Within mBJ, SrCuF4 (I4/mcm) is found to have a largest single-site spin moment (m_max) of 0.850 μ_B.
tetragonal Cs2NiCl5(100) (#107) (slab thickness = 7.2 Å) was studied in PBEsol, where its largest single-site spin moment (m_max) equals 0.646 μ_B.
Within r2SCAN+D3(BJ), Ir at the vanadium position (4-fold site) in β-vanadium pentoxide (sublattice concentration 1/8) (remark: doubtful) is found to have a largest single-site spin moment (m_max) of 0.777 μ_B.
Within TASK, Cd at the Li position in hexagonal LiBa2CuP2 (#187) (sublattice concentration 1/4) is found to have a largest single-site spin moment (m_max) of 0.072 μ_B.
A neutral native P interstitial in monoclinic aluminum thiophosphate (AlPS4) (#12) (calculated in a cell of 48 atoms) was studied in r2SCAN+rVV10 (remark: doubtful: the result may have an error that comes from the set-up or the analysis), where its largest single-site spin moment (m_max) equals 0.246 μ_B.
Within r2SCAN+SOC, monoclinic Sc2V2O7 (#12) is found to have a largest single-site spin moment (m_max) of 1.020 μ_B and a maximum absolute local orbital moment of 0.018 μ_B.
Within r2SCAN, the neutral Cr vacancy in tetragonal CrFeCo2 (#123) (calculated in a cell of 32 atoms) (remark: doubtful) is found to have a largest single-site spin moment (m_max) of 3.100 μ_B.
Within PBEsol+SOC, monoclinic Be16PO15 (#8) is found to have a largest single-site spin moment (m_max) of 0.326 μ_B and a maximum absolute local orbital moment of 0.000 μ_B.
Mo3FeS4 (P-1) was studied in r2SCAN, where its largest single-site spin moment (m_max) equals 3.368 μ_B.
ilmenite-type sodium manganese trichloride was studied in r2SCAN+rVV10, where its largest single-site spin moment (m_max) equals 4.562 μ_B.
trigonal Cs2NaVI6 (#164) was studied in r2SCAN, where its largest single-site spin moment (m_max) equals 2.128 μ_B.
Within r2SCAN+rVV10, cubic Rb3CrH6(110) (#225) (slab thickness = 12.3 Å) is found to have a largest single-site spin moment (m_max) of 2.359 μ_B.